DFT results

When a MoS₂ stack of 6 layers with layer stacking AbA BcB CaC AbA BcB AbA, sites lettered from the bottom (sites lettered from the bottom, anions in capitals) is calculated with optB86b-vdW (remark: not checked against measurements), the mean electrostatic potential at layer 2's atoms minus layer 1's (from the bottom) is -50.2 mV, the mean electrostatic potential at layer 3's atoms minus layer 2's (from the bottom) is -59.3 mV, the mean electrostatic potential at layer 4's atoms minus layer 3's (from the bottom) is -59.5 mV, the mean electrostatic potential at layer 5's atoms minus layer 4's (from the bottom) is -57.9 mV and the mean electrostatic potential at layer 6's atoms minus layer 5's (from the bottom) is 48.5 mV. We ran optB86b-vdW on a GaS multilayer of 4 layers with stacking sequence AbbA, CaaC, AbbA, BaaB (sites lettered from the bottom, anions in capitals) (remark: not checked against measurements) and found that its mean electrostatic potential at layer 2's atoms minus layer 1's (from the bottom) is 22.5 mV, its mean electrostatic potential at layer 3's atoms minus layer 2's (from the bottom) is -15.3 mV and its mean electrostatic potential at layer 4's atoms minus layer 3's (from the bottom) is -6.9 mV. When a 3-layer stack of α-In2Se3-type Ga2Se3 (fourfold side down) in AbBcA BcCaB CaAbC stacking (sites lettered from the bottom, anions in capitals) is calculated with DFT-LDA (remark: not checked against measurements; rough, as the gap is nearly or fully closed), the mean electrostatic potential at layer 2's atoms minus layer 1's (from the bottom) is -572.3 mV and the mean electrostatic potential at layer 3's atoms minus layer 2's (from the bottom) is -498.7 mV.